First-principles data

PBE-D3 predicts that Cd-MOF-74 with Mg substituted at 3 of the six metal sites and H on the linker rings has a BE of PH3 of 70.7 kJ/mol, a ρ_calc of 1.16 g/cc and a diameter of the largest free sphere (D_f) of 11 Å.
r2SCAN-D4 gives Mg-MOF-74 with Mn substituted at 3 of the six metal sites and F on the linker rings a BE of PH3 of 65.6 kJ/mol, a BE of CO2 of 54.1 kJ/mol, a diameter of the largest sphere that fits in the pores of 11.5 Å and a diameter of the largest free sphere (D_f) of 10 Å.